Simulation summary

dysprosium(III) oxide (Ia3̄), Co dopant on a Dy site, Wyckoff site 8a, coordination number 6 with O ligands, mean distance 2.28 Å, each chemical potential equal to the energy per atom of the pure element by hybrid DFT (HSE06) (remark: a hybrid suits this metal reservoir poorly; the guest's 4f shell is frozen; not checked against measurements) -> energy of defect formation with the Fermi level at the gap centre 6.25 eV, defect charge state q (E_F at midgap) -1 e, defect formation energy at the valence band maximum (q = +2) 5.72 eV, defect formation energy at the valence band maximum (q = +1) 5.97 eV, defect formation energy at the valence band maximum (q = 0) 6.80 eV, defect formation energy at the valence band maximum (q = -1) 8.98 eV
orthorhombic MgO2Zn (Pmc2_1), Cu_i, ordered compound, μ_i set to the pure elements by rev-vdW-DF2 with HSE06 band edges (remark: a lower state may be missing; not checked against measurements) -> energy of defect formation with the Fermi level at the gap centre 2.22 eV, defect charge state q (E_F at midgap) 1 e
cubic Al3InP4 (P-43m), Se_P, ordered compound, μ_i set to the pure elements by r2SCAN with HSE06 band edges (remark: not checked against measurements) -> energy of defect formation with the Fermi level at the gap centre -0.35 eV, defect charge state q (E_F at midgap) 1 e
zircon-type O4SiZr, B_Zr, Δμ_i = 0 for all elements, relative to the elemental phases by hybrid DFT (HSE06) (remark: a hybrid suits this metal reservoir poorly; not checked against measurements) -> energy of defect formation with the Fermi level at the gap centre 8.20 eV, defect charge state q (E_F at midgap) -1 e, defect formation energy at the valence band maximum (q = +3) 7.32 eV, defect formation energy at the valence band maximum (q = +2) 7.92 eV, defect formation energy at the valence band maximum (q = +1) 8.79 eV, defect formation energy at the valence band maximum (q = -1) 11.43 eV
zinc-blende SZn, Mo_Zn, Δμ_i = 0 for all elements, relative to the elemental phases by hybrid DFT (HSE06) (remark: a hybrid suits this metal reservoir poorly; not checked against measurements) -> energy of defect formation with the Fermi level at the gap centre 3.03 eV, defect charge state q (E_F at midgap) 1 e, defect formation energy at the valence band maximum (q = +2) 0.22 eV, defect formation energy at the valence band maximum (q = +1) 1.34 eV, defect formation energy at the valence band maximum (q = 0) 3.31 eV, defect formation energy at the valence band maximum (q = -1) 6.34 eV
cubic MgSe8Zn7 (F-43m), B_Se, ordered-alloy host, Wyckoff position 16e, coordinated by 4 Zn atoms (mean bond length 2.47 Å), elemental reservoirs by rev-vdW-DF2 with HSE06 band edges (remark: not checked against measurements) -> energy of defect formation with the Fermi level at the gap centre 5.44 eV, defect charge state q (E_F at midgap) -1 e
cubic Al3GaP4 (P-43m), Sc_Al, ordered compound, μ_i set to the pure elements by hybrid DFT (HSE06) (remark: a hybrid suits this metal reservoir poorly; not checked against measurements) -> energy of defect formation with the Fermi level at the gap centre -0.23 eV, defect charge state q (E_F at midgap) 0.00 e, defect formation energy at the valence band maximum (q = 0) -0.23 eV
wurtzite CdS (P6_3mc), Au_Cd, Δμ_i = 0 for all elements, relative to the elemental phases by hybrid DFT (HSE06) (remark: a lower state may be missing; not checked against measurements) -> energy of defect formation with the Fermi level at the gap centre 2.65 eV, defect charge state q (E_F at midgap) -1 e, defect formation energy at the valence band maximum (q = +2) 2.42 eV, defect formation energy at the valence band maximum (q = 0) 2.85 eV, defect formation energy at the valence band maximum (q = -1) 3.76 eV
LiNbO3-type LiO3Ta, Ca_Li, Δμ_i = 0 for all elements, relative to the elemental phases by hybrid DFT (HSE06) (remark: a lower state may be missing; not checked against measurements) -> energy of defect formation with the Fermi level at the gap centre -2.13 eV, defect charge state q (E_F at midgap) 1 e, defect formation energy at the valence band maximum (q = +1) -4.84 eV
tetragonal Al2AsSb (P-4m2), N_Sb, ordered compound, μ_i set to the pure elements by hybrid DFT (HSE06) (remark: not checked against measurements) -> energy of defect formation with the Fermi level at the gap centre 0.00 eV, defect charge state q (E_F at midgap) 0.00 e, defect formation energy at the valence band maximum (q = 0) 0.00 eV
ferroelectric LiNbO3 (R3c), interstitial Pt, with the pure elements as reservoirs by r2SCAN with HSE06 band edges (remark: a lower state may be missing; an unsure finite-size correction; the guest may have taken a host atom's site; not checked against measurements) -> energy of defect formation with the Fermi level at the gap centre 1.48 eV, defect charge state q (E_F at midgap) 4 e
cubic S3SeZn4 (P-43m), C_Zn, ordered compound, μ_i set to the pure elements by r2SCAN with HSE06 band edges (remark: not checked against measurements) -> energy of defect formation with the Fermi level at the gap centre 6.59 eV, defect charge state q (E_F at midgap) 1 e
rhombohedral Bi2Se3, Gd_Bi, Δμ_i = 0 for all elements, relative to the elemental phases by r2SCAN+rVV10 with HSE06 band edges (remark: the guest's 4f shell is frozen; not checked against measurements) -> energy of defect formation with the Fermi level at the gap centre -4.15 eV, defect charge state q (E_F at midgap) 0.00 e
cubic AlGa3P4 (P-43m), Y_Ga, ordered compound, μ_i set to the pure elements by r2SCAN with HSE06 band edges (remark: not converged with the cell's size; not checked against measurements) -> energy of defect formation with the Fermi level at the gap centre -0.24 eV, defect charge state q (E_F at midgap) 0.00 e
tetragonal AlInP2 (P-4m2), Hf_In, Δμ_i = 0 for all elements, relative to the elemental phases by hybrid DFT (HSE06) (remark: a hybrid suits this metal reservoir poorly; not checked against measurements) -> energy of defect formation with the Fermi level at the gap centre -0.16 eV, defect charge state q (E_F at midgap) 1 e, defect formation energy at the valence band maximum (q = +1) -1.29 eV, defect formation energy at the valence band maximum (q = 0) 0.48 eV
alpha-TeO2 (P41212), Au on Te's site, with the pure elements as reservoirs by r2SCAN with HSE06 band edges (remark: not checked against measurements) -> energy of defect formation with the Fermi level at the gap centre 3.42 eV, defect charge state q (E_F at midgap) -1 e
cubic Al8As7Sb (F-43m), Ca_Al, ordered-alloy host, Wyckoff position 16e, coordinated by 4 As atoms (mean bond length 2.48 Å), elemental reservoirs by r2SCAN with HSE06 band edges (remark: not checked against measurements) -> energy of defect formation with the Fermi level at the gap centre 0.15 eV, defect charge state q (E_F at midgap) -1 e
GaAlSb2 (P-4m2), P on Sb's site, an ordered alloy, with the pure elements as reservoirs by r2SCAN+rVV10 with HSE06 band edges (remark: not checked against measurements) -> energy of defect formation with the Fermi level at the gap centre -0.40 eV, defect charge state q (E_F at midgap) 0.00 e
zinc-blende InSb (F-43m), Er on In's site, with the pure elements as reservoirs by hybrid DFT (HSE06) (remark: an unsure finite-size correction; the guest's 4f shell is frozen; not checked against measurements) -> energy of defect formation with the Fermi level at the gap centre -0.58 eV, defect charge state q (E_F at midgap) 0.00 e, defect formation energy at the valence band maximum (q = 0) -0.58 eV
CuAu-ordered AlAs2Ga, Sr_Ga, ordered compound, μ_i set to the pure elements by rev-vdW-DF2 with HSE06 band edges (remark: not converged with the cell's size; not checked against measurements) -> energy of defect formation with the Fermi level at the gap centre 0.81 eV, defect charge state q (E_F at midgap) -1 e
2H-MoSe2 (P6_3/mmc), Sr_Mo, Δμ_i = 0 for all elements, relative to the elemental phases by hybrid DFT (HSE06) (remark: not converged with the cell's size; a hybrid suits this metal reservoir poorly; not checked against measurements) -> energy of defect formation with the Fermi level at the gap centre 2.94 eV, defect charge state q (E_F at midgap) -1 e, defect formation energy at the valence band maximum (q = -1) 3.64 eV
MgZn3Se4 (P-43m), Sc on Zn's site, an ordered alloy, with the pure elements as reservoirs by r2SCAN with HSE06 band edges (remark: not checked against measurements) -> energy of defect formation with the Fermi level at the gap centre -1.90 eV, defect charge state q (E_F at midgap) 1 e
cubic CdMg3Te4 (P-43m), F_i, ordered compound, μ_i set to the pure elements by r2SCAN+rVV10 with HSE06 band edges (remark: a lower state may be missing; not checked against measurements) -> energy of defect formation with the Fermi level at the gap centre -3.86 eV, defect charge state q (E_F at midgap) -1 e
cubic Al4AsSb3 (P-43m), Ga_Al, ordered compound, μ_i set to the pure elements by r2SCAN+rVV10 with HSE06 band edges (remark: not checked against measurements) -> energy of defect formation with the Fermi level at the gap centre 0.16 eV, defect charge state q (E_F at midgap) 0.00 e
HfO4Zr (P-1), K_Zr, ordered compound, μ_i set to the pure elements by r2SCAN with HSE06 band edges (remark: not checked against measurements) -> energy of defect formation with the Fermi level at the gap centre 9.17 eV, defect charge state q (E_F at midgap) -3 e
B-Nb2O5 (C2/c), Fe_i, Δμ_i = 0 for all elements, relative to the elemental phases by hybrid DFT (HSE06) (remark: a lower state may be missing; a hybrid suits this metal reservoir poorly; not checked against measurements) -> energy of defect formation with the Fermi level at the gap centre -3.29 eV, defect charge state q (E_F at midgap) 3 e, defect formation energy at the valence band maximum (q = +3) -9.41 eV, defect formation energy at the valence band maximum (q = +2) -6.81 eV, defect formation energy at the valence band maximum (q = +1) -3.06 eV, defect formation energy at the valence band maximum (q = 0) 0.96 eV
monoclinic B4C (Cm), Te_C, Wyckoff 2a site with 6 B neighbours, mean distance 1.74 Å, chemical potentials set to the elemental phases by rev-vdW-DF2 with HSE06 band edges (remark: not converged with the cell's size; an unsure finite-size correction; not checked against measurements) -> energy of defect formation with the Fermi level at the gap centre 8.41 eV, defect charge state q (E_F at midgap) 2 e
Aurivillius-phase SrBi2Ta2O9 (Cmc21), Pt on Ta's site, with the pure elements as reservoirs by r2SCAN with HSE06 band edges (remark: not checked against measurements) -> energy of defect formation with the Fermi level at the gap centre 9.51 eV, defect charge state q (E_F at midgap) -1 e
YAG (Al5O12Y3) (Ia-3d), Pd_i, Δμ_i = 0 for all elements, relative to the elemental phases by hybrid DFT (HSE06) (remark: a lower state may be missing; a hybrid suits this metal reservoir poorly; not checked against measurements) -> energy of defect formation with the Fermi level at the gap centre 5.63 eV, defect charge state q (E_F at midgap) 1 e, defect formation energy at the valence band maximum (q = +4) -1.34 eV, defect formation energy at the valence band maximum (q = +3) -0.85 eV, defect formation energy at the valence band maximum (q = +2) -0.11 eV, defect formation energy at the valence band maximum (q = +1) 2.49 eV
zinc-blende ZnSe (F-43m), interstitial Pt, with the pure elements as reservoirs by rev-vdW-DF2 with HSE06 band edges (remark: a lower state may be missing; not checked against measurements) -> energy of defect formation with the Fermi level at the gap centre 2.28 eV, defect charge state q (E_F at midgap) 0.00 e
α-Bi2Te3, Ba_Bi, Δμ_i = 0 for all elements, relative to the elemental phases by hybrid DFT (HSE06) (remark: not checked against measurements) -> energy of defect formation with the Fermi level at the gap centre -2.69 eV, defect charge state q (E_F at midgap) -1 e, defect formation energy at the valence band maximum (q = +1) -2.32 eV, defect formation energy at the valence band maximum (q = -1) -2.26 eV
cubic Al3As4In (P-43m), Pd_In, ordered compound, μ_i set to the pure elements by r2SCAN with HSE06 band edges (remark: not checked against measurements) -> energy of defect formation with the Fermi level at the gap centre 2.01 eV, defect charge state q (E_F at midgap) -1 e